DFT results

Q: What does PW91 give for AgTi (#187) (under an applied pressure of 7.5 GPa)?
A: The computed bandgap energy is 0.0 eV.

Experimentally, BiCs3 (Fm-3m) has a band gap of 0.55 eV (β).
Task: estimate the HSE06 hybrid DFT result for BiCs₃ (#225).
Answer: computed bandgap energy 1.0 eV

Q: What does PBE+D3(BJ) give for AlAs₂B₃P₂ (#25)?
A: The computed bandgap energy is 0.0 eV.

Task: estimate the DFT-LDA result for Cl₃CsGe (#160).
Answer: computed bandgap energy 1.2 eV

Q: What does GW (G0W0@PBE) give for BIn₃N₄ (#6)?
A: The computed bandgap energy is 0.6 eV.

Q: What does DFT (PBE) give for Cs₂F₄Hg (#139) (biaxially strained by -3% in the (001) plane)?
A: The computed bandgap energy is 1.6 eV.

Q: What does HSE06@PBE give for Mg6CdZnSe8 (Cmmm) (+1% biaxial strain in the (100) plane, other dimensions held)?
A: The computed bandgap energy is 1.0 eV.

Task: estimate the r2SCAN meta-GGA result for LiAlC2O6 (R-3).
Answer: computed bandgap energy 5.4 eV

Task: estimate the DFT (PBEsol) result for ordered Hf₀.₅Zr₀.₅N (#59) ((001) in-plane biaxial strain of +2%, no out-of-plane cell relaxation).
Answer: computed bandgap energy 0.0 eV

Q: What does HSE06@PBE give for InGa2PAs2 (Imm2) (-3% biaxial strain in the (001) plane)?
A: The computed bandgap energy is 1.2 eV.

As measured, unstrained O3Y2 (Ia-3) has a band gap of 5.5 eV.
Task: estimate the HSE06@PBE result for A-type O₃Y₂ (biaxially strained by +1% in the (0001) plane).
Answer: computed bandgap energy 5.8 eV

Q: What does vdW-DF-cx give for Li₂PbSn (#123) (under uniaxial strain of +3% in the [110] direction, other dimensions fixed)?
A: The computed bandgap energy is 0.0 eV.